DFT results

PET-MAD-S 1.6 (machine-learned potential) gives FrYSe2 [R-3m] (+1.6% [11-20] uniaxial strain, lateral dimensions fixed) (remark: without LO-TO splitting) a maximum zone-center phonon frequency (no LO-TO splitting) of 185 1/cm.
PET-OMat-S (machine-learned potential) gives Zr3Sn [Cmcm] (on the lattice of Ti3Sn) (remark: without LO-TO splitting) a maximum zone-center phonon frequency (no LO-TO splitting) of 278 1/cm.
PBEsol gives ordered Ba0.5Ca0.5As [P-6m2] (+2% [1-100] uniaxial strain) a lowest optical-branch frequency at the BZ center (negative for an imaginary mode) of 89.96 1/cm.
r²SCAN predicts that anticotunnite Li2O (biaxial ε∥ = +1.2%, (001) plane) has a unit-cell parameter a of 5.115 Å, a b lattice parameter of 3.127 Å, a c-axis length of 5.779 Å, a theoretical density of 2.147 g/cc, a mean nearest-neighbour (NN) spacing of 1.940 Å and a minimum first-shell distance around Li of 1.937 Å. When unstrained Li2O (CaF2 type, Fm-3m) is measured, the density is 2.013 g/cm³.
r²SCAN gives Zn3BiI3 [Pm] a lowest optical-branch frequency at the BZ center (negative for an imaginary mode) of 26.17 1/cm.
r²SCAN predicts that Cd4Zn3S5Te2 [R3m] (biaxial ε∥ = -0.5%, (0001) plane) has a unit-cell parameter a of 4.099 Å, a c-axis length of 72.57 Å, a theoretical density of 5.008 g/cc, a mean nearest-neighbour (NN) spacing of 2.480 Å, a minimum first-shell distance around Cd of 2.504 Å and a distance from Cd to its farthest first-shell neighbor of 2.800 Å.
r²SCAN gives Rb4Br2IClF4 [Amm2] a static dielectric constant of 7.6.
r2SCAN+D4 predicts that SrCaNCl [P63mc] has a static dielectric constant of 12.9.
rVV10 gives PbB2O3F2 [P31m] an electron effective mass m* of 0.95 m_e.
vdW-DF2 predicts that FeGa [Cmcm] (remark: not the ground state) has a ΔEf of 0.16 eV atom⁻¹.
PBEsol gives MnP-type PtGe [Pnma] (+0.75% biaxial strain in the (100) plane) a lowest optical-branch frequency at the BZ center (negative for an imaginary mode) of 46.22 1/cm.
PBEsol gives BeMg3Te3S [Cm] a bulk modulus of 46 GPa.